Computed values

YPdAl [Pnma] (r2SCAN structure, axes b < a < c) was studied in PBEsol, where its specific Sharvin conductance, (001) plane equals 0.307 ×10¹⁵ S/m², its specific Sharvin conductance, (100) plane equals 0.389 ×10¹⁵ S/m², its specific Sharvin conductance, (010) plane equals 0.421 ×10¹⁵ S/m², its specific Sharvin conductance, (110) plane equals 0.430 ×10¹⁵ S/m², its specific Sharvin conductance, (101) plane equals 0.377 ×10¹⁵ S/m² and its specific Sharvin conductance, (011) plane equals 0.408 ×10¹⁵ S/m².